DFT results

| Crystal | Symmetry | Case | Functional | Result |
|---|---|---|---|---|
| MgPt2Ga | P63/mmc | (10-10) surface, 11.0 Å film | HSE06 | density of states within about 0.2 eV of the Fermi level 0.315 states/eV per atom |
| RbLaSe2 | R-3m | (11-20) facet, 4.4 Å film | r²SCAN+D3(BJ) | surface energy 0.58 J/m2 |